rVV10 gives NbWS4 in P-6m2 an electronic density of states near the Fermi level (within about 0.2 eV) of 0.459 states/eV per atom.